HSE run on ordered Sr0.5Ca0.5Ag2Al2 (Imma) finished: DOS within ~0.4 eV of EF = 0.428 states/eV per atom, mixing energy relative to SrAg2Al2 and CaAg2Al2 in the P4/nmm structure = 0.111 meV atom⁻¹
GGA-PBEsol run on V2CoNi2Si4 (I4mm) finished: lattice parameter a = 3.778 angstrom, unit-cell parameter c = 16.55 angstrom, density = 5.491 g/cm^3, avg. NN distance rNN = 2.307 angstrom, closest atom–atom distance = 2.275 angstrom
vdW-DF-cx run on CaScSb (I4/mmm), (100) surface, 6.7 Å film (remark: doubtful: it includes the strain energy of another functional's geometry) finished: surface formation energy = 1.14 J/m²
DFT-LDA run on Ca2AgGa3Al4 (C222), Hg substituting for Ga (4-fold site), 1 in 9 (remark: doubtful: it includes the strain energy of another functional's geometry) finished: substitution energy = 0.11 eV
r2SCAN+rVV10 run on Ge2BiGaTe5 (R3m), neutral bismuth interstitial, supercell size: 36 atoms, reference: pure elements finished: defect formation energy = 0.39 eV
r2SCAN+D3(BJ) run on Zr2TiSn2Se10 (C2/m), neutral Se vacancy (next to 2 Ti and 1 Zr), 30-atom cell finished: mean outward displacement of first-shell atoms from the defect site = 0.407 angstrom, largest displacement of a host atom = 0.499 angstrom
DFT-LDA run on IrSnSe4 (C2/m), 2D sheet, layer number N = 1 (remark: doubtful: it includes the strain energy of another functional's geometry) finished: formation energy = -0.18 eV/atom
GGA-PBEsol run on PdAl, (110)-oriented film, ca. 10 Å thick, outermost aluminum exchanged for indium finished: work function Φ = 4.47 eV
HSE run on HfU3N4 (Pm-3m) (remark: doubtful) finished: highest Gamma-point phonon wavenumber of the calculated cell = 475.4 cm-1, mixing energy relative to UN and HfN in the Fm-3m structure = -4.563 meV atom⁻¹
r²SCAN run on CaVAs2O8 (100) surface (C2/m), 8.0 Å thick finished: calculated band gap = 0.81 eV
r²SCAN run on Co3Si, (100) film, about 8 Å thick, with Fe for the outermost Co (remark: doubtful: the cells may differ in a second way, such as a distortion that only some of them made, so their differences needn't come from the stated change) finished: magnetic moment per atom = 1.51 μB per atom
PET-OMat-S (machine-learned potential) run on D019 WCo3 (P63/mmc), Nb substituting for W, 1 in 6 finished: substitution energy = -0.35 eV